Calculated properties

gaseous Ni(O2CH), name: (formato)nickel; G0W0@ωB97X-D3(BJ)//ωB97X-D3(BJ) (remark: not checked against measurements); binding energy of the occupied level numbered 13 from the HOMO, degenerate sets counted once 14.9 eV; binding energy of the occupied level numbered 14 from the HOMO, degenerate sets counted once 15.6 eV; binding energy of the occupied level numbered 15 from the HOMO, degenerate sets counted once 15.8 eV; binding energy of the occupied level numbered 16 from the HOMO, degenerate sets counted once 16.6 eV; binding energy of the occupied level numbered 17 from the HOMO, degenerate sets counted once 19.8 eV; binding energy of the occupied level numbered 18 from the HOMO, degenerate sets counted once 30.0 eV
Ge(111):H (1 H per top Ge), etch step (*Ge)3GeBr + HBr(g) → (*Ge)2GeBr2 + *GeH (HBr breaking the Ge-Ge back bond), in-plane cell area of 1.25 nm²; r²SCAN+rVV10; μ_⊥(TS) − μ_⊥(initial surface) per cell, positive toward the vacuum -0.40 e Å; TS Hirshfeld charge (reacting Br atom) -0.27 e; TS Hirshfeld charge (reacting H atom) -0.05 e; change in outward dipole moment per cell from the initial surface to the adsorbed products -0.13 e Å
β-Si3N4(0001) with 6.0 NH2 and 6.0 NH per nm², band of the symmetric N-H stretch of weakly hydrogen-bonded NH2 bonded to Si (3 modes per cell) at the reacting site before the step N-H* + RuCp2 → N-Ru(C5H5)* + CpH, 1.5 nm² cell; HSE06-D3(BJ) (remark: not checked against measurements); integrated IR absorption intensity per cell, polarised along the surface normal 0.3 km/mol
rutile (TiO2), Ir substituting for Ti, N↑ − N↓ equivalent to 0 μB at q = -1 and 1 μB at q = -2; DD-r²SCAN (remark: depends on the cell's size; the host also self-traps holes; from an extrapolated curve; such barriers missed their lab check, and real ones can be far lower); activation barrier for capture of a hole at charge -2, Marcus model 1.91 eV
a-InGaO (In:Ga = 2:1), O atom (neighbours Ga at 1.90 Å (which has 4 O), In at 2.10 Å (5 O), In at 2.21 Å (5 O)), pristine structure from quench run 3, 1 eV line broadening, absolute energy scale set by the measured peak of ZnO; LAK with a full core hole on r²SCAN geometries (remark: such values missed their lab check; a learned potential made the glass); X-ray absorption onset E_onset at the O K edge (0.25 Mb criterion) 531.63 eV; absorption-weighted mean photon energy ⟨E⟩ at the O K edge from 528 to 548 eV 538.38 eV; X-ray absorption peak energy E_p (O K edge, 1st of 2 peaks) 533.6 eV; O K-edge absorption peak energy (2nd of 2 peaks) 538.5 eV
baddeleyite-type HfO2, W–Sn defect pair (W_{Hf}–Sn_{Hf}), charge -1, spin 1/2, about C1 symmetry, nucleus: Sn with 6 O at 2.06 to 2.39 Å, part of the defect, 3.43 Å from the atom with the most spin; PBEsol on HSE06 geometries (remark: this charge is never the stable one; may be spin-contaminated); local spin population from Voronoi analysis -0.212 electrons
reaction 1/2 [Cu(iPr-amd)]2(g) + 2 [AlH(CH3)2]2(g) → CuAl(s) + Al(iPr-amd)(CH3)2(g) + 2 Al(CH3)3(g) + 2 H2(g), iPr-amd: N,N'-diisopropylacetamidinate; optB88-vdW//rev-vdW-DF2 (remark: this method missed its lab check, putting depositions too far uphill); electronic energy of reaction -0.98 eV; ΔG_rxn (200 °C, each gas at 1 bar) -2.80 eV; ΔG_rxn (300 °C, each gas at 1 bar) -3.15 eV; ΔG_rxn (400 °C, each gas at 1 bar) -3.50 eV
TiN (Fm-3m, #225), (100) cleavage with C occupying interstitial sites on the fracture plane, 2.79 C/nm² (1 per 4 in-plane primitive cells), charge-neutral cell, cleaved between planes 2.12 Å apart, Ti and N in the outermost layer of both faces; r2SCAN meta-GGA (remark: not checked against measurements; on the face the guest exchanges with a host atom); segregation energy per C atom from the bulk to the relaxed fracture surface (negative for an embrittler) -3.81 eV; relative change in relaxed work of separation with respect to the pure crystal -57.6 %; relaxed W_sep (total for the two surfaces) 1.255 J/m2